isolated slab with 6 metal-atom layers built from bulk P21/c HfO$_{2}$ in the ($\bar{1}$11) orientation, bare, defects per 44 Å²: 2 Dy on Hf and 1 V_O, dopant position: cation layer 2 (surface = 1) / PBEsol on r2SCAN+rVV10 geometries (remark: not checked against measurements) / solution energy (taking up bixbyite Dy2O3 and giving off monoclinic HfO2) 0.431 eV per Dy / dopant-induced shift in the vacuum-level step ΔE$_{vac}$ (dopant side minus far side) -0.08 eV